Q: What does transition-state theory on r2SCAN+rVV10 give for the reaction Ru(EtCp)(NC4H4) → C11H12NRu* + H* (by C-H scission; Ru(EtCp)(NC4H4) = (ethylcyclopentadienyl)(pyrrolyl)ruthenium) at a full inhibitor layer of butanethiol (bound by BuSH → C4H9S* + ½ H2; 5.7 per nm²), less one molecule per cell, on Ru(0001) (clean surface) (A = 1.57 nm², P = 10 Pa) (remark: not checked against measurements; an unconfirmed saddle; assumes that the H is carried off; with estimated vibrations)?
A: The log10 of the site-normalised net rate (s⁻¹) at 150 °C, parallel reactions not considered is -6.9, the log10 of the site-normalised net rate (s⁻¹) at 250 °C, parallel reactions not considered is -5.9 and the log10 of the site-normalised net rate (s⁻¹) at 350 °C, parallel reactions not considered is -5.1.